DFT results

Q: What does HSE06 hybrid DFT give for Ti6Pb2O (P-3m1)?
A: The calculated energy band gap is 0.00 eV.

Q: What does HSE06 hybrid DFT give for a (001)-oriented KTcO₃ surface (#11) (film thickness 13.0 Å) (remark: doubtful: it includes the strain energy of another functional's geometry)?
A: The surface energy γ is 0.13 J m⁻².

Task: estimate the r2SCAN meta-GGA result for the (001) surface of Hf3N4 (C2/m) (16.2 Å film).
Answer: E_vac − E_VBM 5.41 eV

Task: estimate the r2SCAN meta-GGA result for Pb substituting for Al in Mg6GaAl (P4/mmm) (1 in 4).
Answer: electronic density of states near the Fermi level (within about 0.4 eV) 0.379 states/eV per atom

Q: What does DFT-LDA give for Rh2Pd (P-3m1)?
A: The electronic density of states near the Fermi level (within about 0.4 eV) is 1.605 states/eV per atom.

Q: What does r2SCAN meta-GGA give for ScNbAs (#129)?
A: The electronic density of states near the Fermi level (within about 0.4 eV) is 0.597 states/eV per atom.

Task: estimate the DFT (PBEsol) result for a (110)-cut slab of Hf₂MnRh (approximately 9 Å thick, with Cu on the outermost Mn sites).
Answer: average nearest-neighbour interatomic distance 2.682 angstrom, thickness between the outermost atoms 6.819 angstrom and substituent–host NN distance in the slab 2.690 angstrom

Q: What does r²SCAN+D3(BJ)-ATM give for Ti incorporated on the vanadium sublattice in TiAl3-type VPd₃ (1/8 substitution) (remark: doubtful)?
A: The total magnetization of the cell is 8.256 Bohr magnetons.

Task: estimate the r2SCAN meta-GGA result for LaAu₂Zn₂ (#139).
Answer: electronic density of states near the Fermi level (within about 0.4 eV) 0.527 states/eV per atom

Q: What does r²SCAN+rVV10 give for a neutral Ag interstitial in AuAgF6 (P312) (24-atom cell, from the pure elements)?
A: The defect formation energy is -0.74 eV.

Task: estimate the r2SCAN meta-GGA result for Zr2TaRh (P4/mmm).
Answer: electronic density of states near the Fermi level (within about 0.4 eV) 0.839 states/eV per atom

Task: estimate the HSE06 hybrid DFT result for BaScAuTe₃ (#11).
Answer: unit-cell edge length a 8.826 angstrom, cell parameter along the b axis 4.380 angstrom, length of lattice vector c 10.06 angstrom, calculated density 6.766 g/cm³, average nearest-neighbour interatomic distance 2.958 angstrom and conventional-cell β 105.8 deg